Calculated properties

Within r²SCAN on HSE06 geometries, Zr at the Y position complexed with an O vacancy defect in C-type O$_{3}$Y$_{2}$ (charge 0, spin 1/2, on the Y site with 6 O at a mean 2.28 Å, about C1 symmetry, nucleus: Y with 5 O at 2.22 to 2.35 Å, 3.76 Å from the atom with the most spin) is found to have a Voronoi spin population of the atom of 0.042 electrons.
Within binary-encounter-Bethe (BEB) theory on G0W0 levels//ωB97X-D3(BJ), gaseous Ru(EtCp)Me(CO) (name: carbonyl(ethylcyclopentadienyl)(methyl)ruthenium) (remark: not checked against measurements) is found to have a Maxwellian-averaged ionization rate coefficient at an electron temperature of 2 eV of 1.5e-15 m³/s, a Maxwellian-averaged ionization rate coefficient at an electron temperature of 3 eV of 9.4e-15 m³/s, a Maxwellian-averaged ionization rate coefficient at an electron temperature of 5 eV of 5e-14 m³/s and a Maxwellian-averaged ionization rate coefficient at an electron temperature of 10 eV of 2.3e-13 m³/s.